HSE run on In5GaP2As4 (space group P3m1), neutral In-on-P antisite (next to 4 In), 36-atom cell, from the pure elements (remark: doubtful: it includes the strain energy of another functional's geometry) finished: defect formation enthalpy ΔH_f = 2.89 eV
PBE0-1/3 run on HfSeHI (space group R3m) finished: calculated energy band gap = 3.65 eV
r²SCAN run on CaLa2Zn (space group Immm), (001) surface plane, film 18.4 angstroms in thickness finished: surface energy γ = 0.99 J m-2
r²SCAN run on Hf2TiSiO8 (space group I-4m2), Al substitutional on Si, 1/4 substitution finished: substitution energy E_sub = 2.83 eV
MACE-MPA-0 (machine-learned potential) run on V5InC2 (space group Immm) finished: Hill-averaged shear modulus G_H = 74.93 GPa, E_Hill = 201.6 GPa, ν (Hill average) = 0.345, longitudinal acoustic velocity (polycrystalline average) = 6.853 km s⁻¹, v_t (polycrystal) = 3.330 km s⁻¹, Debye temperature from elastic constants = 485.4 K
SOGGA run on YRhZn3Cd (space group R3m) (remark: doubtful: the gap is so narrow that the bands may be inverted) finished: m_e* = 0.71 m₀
DFT-LDA run on SrMgPt2Zn (space group I-4m2) (remark: doubtful: it includes the strain energy of another functional's geometry) finished: E_f = -0.70 eV per atom
GGA-PBEsol run on TiNb2Mo4Al (space group R-3m), (10-10) surface plane, film 3.9 angstroms in thickness finished: surface energy γ = 2.62 J m-2
r2SCAN+D3(BJ) run on tungsten sulfide selenide (WSeS) (space group Cm) finished: Hill-averaged shear modulus G_H = 38.78 GPa, E_Hill = 94.66 GPa, energy relative to the composition-weighted average of WS2 and WSe2 in their R3m forms = 0.951 meV per atom, ν (Hill average) = 0.220
DFT-LDA run on Na4AgI5 (space group R-3m), (11-20) surface, 8.9 Å film finished: E_vac − E_CBM = 2.58 eV
r²SCAN run on MgCu9Sn2 (space group C2/m), neutral Cu-on-Sn antisite, supercell size: 36 atoms finished: DOS near E_F (about ±0.4 eV) = 0.354 states/eV per atom
HSE run on Y4BS3 (space group Cmmm) finished: V/N = 20.8 Å3/atom
HSE run on IrAgBi2O8 (space group P2/m), neutral Ir-on-Bi antisite, supercell size: 24 atoms finished: DOS near E_F (about ±0.4 eV) = 0.337 states/eV per atom
GGA-PBEsol run on FeSn, (10-11) film, about 8 Å thick, with Ge for the outermost Sn finished: DOS near E_F (about ±0.2 eV) = 0.890 states/eV per atom, spin polarization ratio near the Fermi energy = -31.71 %, largest on-site spin moment = 2.218 Bohr magnetons
r2SCAN+SOC run on Hf3Si2 (space group P4/mbm), Nb substitutional on Hf (6-fold site), dopant: Nb, 2.78% finished: DOS near E_F (about ±0.4 eV) = 0.607 states/eV per atom
PBEsol+DMFT run on Zr2CoNiSb2 (space group Fdd2), Fe substitutional on Co, 1/4 substitution finished: maximum long-time d-shell magnetic moment in the paramagnetic phase = 0.146 Bohr magnetons, largest instantaneous d-shell magnetic moment = 1.694 Bohr magnetons